compound & system & theory & remark & O 1s binding energy shift in the initial-state approximation, relative to the O mean in the pristine film [eV] & defect-induced initial-state shift in the O 1s binding energy of the same atom [eV] \\
\hline
amorphous indium zinc oxide with an atomic In:Zn ratio of 2:1 & O atom (bonded to 4 In; 2.85 Å from the defect) at an O vacancy (charge 0; the missing O was bonded to 3 In and 1 Zn; nearest metals Zn at 1.8 Å, In at 1.8 Å, In at 2.5 Å, In at 2.7 Å and Zn at 3.8 Å) & r²SCAN & not checked against measurements; a learned potential made the glass; with the core hole its sign may differ & 0.28 & 0.12 \\